| Crystal | Symmetry | Case | Functional | Remark | Result |
|---|---|---|---|---|---|
| As substituting for Si at the coincidence interface of tetragonal MoSi₂(110) with Ru(0001) | - | 1.24 nm² of interface per solute atom, supercell with 7:19 surface cells, rotation angle 4.2°, in-plane strains in Ru of 1.6% and 1.3% | r²SCAN | this method missed its lab check; an idealized interface, with no sites tried inside the Ru; the conductor would break within itself first | Rice-Wang strengthening energy per solute atom (positive = strengthening, negative = embrittling), solute remaining on the MoSi₂ surface -0.43 eV; shift in the work of separation per unit interface area due to segregation, for cleavage leaving the solute on MoSi₂ -0.06 J/m2 |
| amorphous Ga2O3 | - | Ga atom (with a share of the trapped electrons; neighbours O at 1.91, 1.95 and 2.01 Å; nearest metal Ga at 2.45 Å; 1.63 Å from the defect) at an O vacancy with one H 2.5 Å away (charge -1; as H on metal; the missing O was bonded to 3 Ga; the metals nearest to the vacant site are Ga at 1.1 Å, Ga at 1.6 Å, Ga at 2.5 Å, Ga at 3.1 Å and Ga at 3.4 Å) | HSE06 ΔSCF on r2SCAN geometries | not checked against measurements; a learned potential made the glass; metals trap two of the electrons; without the cell's charged background, about 0.2 eV higher per unit of positive charge | Ga 2p XPS binding energy shift vs. the mean over Ga atoms in the defect-free film -0.07 eV |
| reaction SiH3CH3* → SiH2CH3* + H* on Si-terminated PtSi(011) (axes b < a < c) precovered with 3.8 CH2CHCH2 per nm² | - | cell cross-section 1.58 nm^2 | optB88-vdW//rev-vdW-DF2 | the same calculation in rev-vdW-DF2 missed its lab check on clean surfaces' barriers | activation energy from the adsorbed reactant 0.93 eV; reverse barrier referenced to the products adsorbed separately 1.56 eV; transition-state energy referenced to the vapor-phase reactant 0.44 eV; coverage-induced shift of the transition-state energy from its clean-surface value, both relative to the gas phase 0.37 eV |
| dissociation of adsorbed SiH₂Cl₂ into adsorbed SiHCl₂ and H on the Si-terminated C54-TiSi₂(111) surface precovered with 1.7 C₆H₆/nm² | - | cell cross-section 1.82 nm^2 | harmonic transition-state theory on r2SCAN+rVV10//rev-vdW-DF2 | the same calculation in rev-vdW-DF2 missed its lab check on clean surfaces' barriers; it may split as it lands | log10 k_fwd (s⁻¹) at 200 °C 11.9; log10 k_fwd (s⁻¹) at 300 °C 12.1; log10 k_fwd (s⁻¹) at 400 °C 12.2 |
| Ru(101̄0) surface bearing a layer of atomic F | - | F areal density 10.1 atoms nm⁻² | r2SCAN+rVV10 on rescaled rev-vdW-DF2 geometries | the same calculation in rev-vdW-DF2 missed its lab check on pure metals | ⟨E_ads⟩ per F, reference HF(g) − ½ H₂(g), negative if exothermic -0.58 eV |
| reaction Rh(Me-amd)(CO)2* → Rh(CO)2* + Me-amd* on Rh(111) precovered with 7.6 CO per nm² | - | 1.57 nm² cell, Me-amd: N,N'-dimethylacetamidinate | harmonic transition-state theory on r2SCAN+rVV10//rev-vdW-DF2 | the same calculation in rev-vdW-DF2 missed its lab check on clean surfaces' barriers; the slab's lower magnetic state isn't used; may be too fast, as any rise to the separated fragments isn't counted | log10 k_fwd (s⁻¹) at 200 °C 7.7; log10 k_fwd (s⁻¹) at 300 °C 8.9; log10 k_fwd (s⁻¹) at 400 °C 9.7 |
| amorphous HfO2 on amorphous In2O3 | - | Hf atom (bonded to 6 O at 2.02 to 2.23 Å; 3.3 Å from the defect's centre; 0.6 Å into the amorphous HfO2 from the interface) at an O vacancy with added N (charge +5; 1.6 Å into the amorphous In2O3 from the interface) in a stack | r2SCAN ΔSCF on HSE06 geometries | atoms' shifts narrowly missed their lab check; one small model of the interface; includes a wider rearrangement of the stack; atoms move off their sites; the frozen core made Hf's shifts 21% too large in test molecules | ΔEB(Hf 4f) relative to the same atom in the defect-free system 0.62 eV |
| diplatinum silicide | I4/mmm, #139 | tensile axis ∥ [100], all other σij = 0 | GGA-PBEsol | the same calculation in r2SCAN missed its lab check; the crystal gives way abruptly | ideal strength in tension (first peak of the true stress vs. strain curve) 13.4 GPa |